Simulation summary

Within r²SCAN, F diffusion along the Σ17 (530)[001] symmetric tilt grain boundary in bcc Mo (remark: this method missed its lab check) is found to have an E$_{m}$(F_i) along [001] of 0.80 eV and an E$_{m}$(F_i) along [3$\bar{5}$0] of 1.46 eV.